| formula | space group | case | method | cell volume per atom [Å3/atom] |
|---|---|---|---|---|
| CsCl-type FeSi | - | biaxially strained by +1% in the (001) plane | DFT (PBEsol) | 10.3 |
| hexagonal Cs2Ag2SeTe | P-6m2 | - | DFT (PBEsol) | 33.6 |
| rhombohedral LaAuO2 | R-3m | - | MACE-MPA-0 (machine-learned potential) | 19.6 |
| rhombohedral LaNi2Ga | R-3m | - | PET-OMat-S (machine-learned potential) | 18.3 |